DFT results

crystal, symmetry, case, theory, result
PbLiI3, "P3m1, #156", -, DFT-HSE06, calculated VBM–CBM gap 2.75 eV
InNi4Ce, "F-43m, #216", -, DFT-r2SCAN, V/N 14.5 Å³/atom
rhombohedral LaOF, R-3m, "ion: F, by: vacancy", the learned potential PET-MAD (on structures that it relaxed and DFT didn't), "F vacancy migration barrier from a machine-learned potential 0.35 eV; activation energy for fluorine migration in all three dimensions by the vacancy mechanism, from a machine-learned interatomic potential 1.43 eV"
Sc2Ra2O5, "Ima2, #46", -, NEVPT2, position of the Cr³⁺ ⁴T_2 absorption band 1.64 eV; E(⁴T_1(F)) of Cr³⁺ 2.59 eV